Simulation summary

amorphous Ga₄₀O₆₀ (at.%), substitutional Sb impurity at the Ga site, mean over sites / hybrid DFT (HSE06) (remark: this method failed its lab check; a learned potential made the glass) / double donor level (+/2+) above Ev 2.99 eV / double donor level (+/2+) below Ec 0.76 eV / donor level (0/+) above Ev 2.25 eV / donor level (0/+) below Ec 1.50 eV / transition level (0/2+) above Ev 2.62 eV / transition level (0/2+) below Ec 1.13 eV